Simulation summary

We ran r2SCAN+rVV10 on monoclinic Cl8 In1 Np1 Pb2 in P2/m, no. 10 and found that its magnitude of m<sub>s</sub>(Np) with SOC is 3.54 Bohr magnetons and its total spin magnetization with SOC is 3.87 μB per formula unit.
When monoclinic Ba1 F8 Hg1 Na2 in P2/m, no. 10 is calculated with r2SCAN meta-GGA, the magnitude of m<sub>s</sub>(Hg) with SOC is 0.53 Bohr magnetons.
We ran r2SCAN+U on triclinic Br8 K1 Pu2 in P-1, no. 2 and found that its magnitude of m<sub>s</sub>(Pu) with SOC is 4.23 Bohr magnetons and its total spin magnetization with SOC is 8.72 μB per formula unit.
We ran r2SCAN+rVV10 on trigonal Cr2 Ni1 Te6 in P-31m, no. 162 and found that its magnitude of m<sub>s</sub>(Ni) with SOC is 0.20 Bohr magnetons and its magnitude of m<sub>s</sub>(Cr) with SOC is 3.04 Bohr magnetons.
When cubic Al1 Au1 Mn1 Pd1 in F-43m, no. 216 is calculated with r2SCAN meta-GGA, the magnitude of m<sub>s</sub>(Mn) with SOC is 4.11 Bohr magnetons and the total spin magnetization with SOC is 4.29 μB per formula unit.
We ran r2SCAN+U on rhombohedral Ac1 B2 Mo1 O6 in R-3, no. 148 and found that its magnitude of m<sub>s</sub>(Mo) with SOC is 1.81 Bohr magnetons and its total spin magnetization with SOC is 3.00 μB per formula unit.
When rhombohedral At2 Eu2 Se1 in R-3m, no. 166 is calculated with r2SCAN+rVV10, the magnitude of m<sub>s</sub>(Eu) with SOC is 6.85 Bohr magnetons and the total spin magnetization with SOC is 13.97 μB per formula unit.
We ran r2SCAN+U on trigonal Ni1 O6 Pd1 Pu1 in P-31c, no. 163 and found that its magnitude of m<sub>s</sub>(Ni) with SOC is 1.68 Bohr magnetons, its magnitude of m<sub>s</sub>(Pu) with SOC is 2.07 Bohr magnetons and its total spin magnetization with SOC is 3.90 μB per formula unit.
When trigonal Ag2 Br9 Np1 Rb3 in P-3m1, no. 164 is calculated with r2SCAN+rVV10, the magnitude of m<sub>s</sub>(Np) with SOC is 2.90 Bohr magnetons.
We ran r2SCAN+U on Bi2MnF12 in P1 and found that its magnitude of m<sub>s</sub>(Mn) with SOC is 2.44 Bohr magnetons and its total spin magnetization with SOC is 3.00 μB per formula unit.
We ran r2SCAN meta-GGA on Sc6FeSb2 in P-62m and found that its magnitude of m<sub>s</sub>(Fe) with SOC is 2.37 Bohr magnetons and its total spin magnetization with SOC is 0.76 μB per formula unit.
When MnCoNiSb in F-43m is calculated with r2SCAN meta-GGA, the magnitude of m<sub>s</sub>(Mn) with SOC is 3.82 Bohr magnetons, the magnitude of m<sub>s</sub>(Co) with SOC is 1.60 Bohr magnetons, the magnitude of m<sub>s</sub>(Ni) with SOC is 0.55 Bohr magnetons and the total spin magnetization with SOC is 6.02 μB per formula unit.
When orthorhombic In1 Mn2 Pt5 in Pbam, no. 55 is calculated with r2SCAN meta-GGA, the magnitude of m<sub>s</sub>(Mn) with SOC is 4.11 Bohr magnetons, the magnitude of m<sub>s</sub>(Pt) with SOC is 0.19 Bohr magnetons and the total spin magnetization with SOC is 9.20 μB per formula unit.
We ran r2SCAN+U on rhombohedral Gd1 Mn3 O12 Ra4 in R-3m, no. 166 and found that its magnitude of m<sub>s</sub>(Gd) with SOC is 6.75 Bohr magnetons, its magnitude of m<sub>s</sub>(Mn) with SOC is 2.51 Bohr magnetons and its total spin magnetization with SOC is 14.98 μB per formula unit.
When trigonal Gd2 Po1 S2 in P-3m1, no. 164 is calculated with r2SCAN+rVV10, the magnitude of m<sub>s</sub>(Gd) with SOC is 6.94 Bohr magnetons.
We ran r2SCAN meta-GGA on HfTiFeRu in P4mm and found that its magnitude of m<sub>s</sub>(Hf) with SOC is 0.15 Bohr magnetons, its magnitude of m<sub>s</sub>(Ti) with SOC is 0.34 Bohr magnetons and its magnitude of m<sub>s</sub>(Fe) with SOC is 1.27 Bohr magnetons.
We ran r2SCAN+rVV10 on orthorhombic Cs3 S4 W1 in Pnma, no. 62 and found that its magnitude of m<sub>s</sub>(W) with SOC is 0.42 Bohr magnetons.
We ran r2SCAN+U on monoclinic Bi3 Cr2 Fe1 O12 in C2/c, no. 15 and found that its magnitude of m<sub>s</sub>(Fe) with SOC is 3.85 Bohr magnetons.
We ran r2SCAN meta-GGA on monoclinic Co1 Pd2 Pt8 in C2/m, no. 12 and found that its magnitude of m<sub>s</sub>(Co) with SOC is 2.30 Bohr magnetons, its magnitude of m<sub>s</sub>(Pd) with SOC is 0.15 Bohr magnetons, its magnitude of m<sub>s</sub>(Pt) with SOC is 0.20 Bohr magnetons and its total spin magnetization with SOC is 4.08 μB per formula unit.
We ran r2SCAN meta-GGA on rhombohedral Au1 Cr1 S2 in R-3m, no. 166 and found that its magnitude of m<sub>s</sub>(Cr) with SOC is 2.74 Bohr magnetons.
We ran r2SCAN meta-GGA on monoclinic Ag1 Li1 Pu2 S4 in P2/m, no. 10 and found that its magnitude of m<sub>s</sub>(Pu) with SOC is 4.56 Bohr magnetons and its total spin magnetization with SOC is 9.69 μB per formula unit.
We ran r2SCAN meta-GGA on tetragonal Mn1 Pd3 Pt4 in I4/mmm, no. 139 and found that its magnitude of m<sub>s</sub>(Mn) with SOC is 4.08 Bohr magnetons, its magnitude of m<sub>s</sub>(Pt) with SOC is 0.24 Bohr magnetons and its total spin magnetization with SOC is 5.82 μB per formula unit.
We ran r2SCAN+rVV10 on monoclinic Fe1 K1 Nb1 Te3 in P2<sub>1</sub>/m, no. 11 and found that its magnitude of m<sub>s</sub>(Fe) with SOC is 2.94 Bohr magnetons, its magnitude of m<sub>s</sub>(Nb) with SOC is 0.69 Bohr magnetons and its total spin magnetization with SOC is 2.00 μB per formula unit.
When LaCoSn2 in Cmcm is calculated with r2SCAN meta-GGA, the magnitude of m<sub>s</sub>(Co) with SOC is 1.19 Bohr magnetons.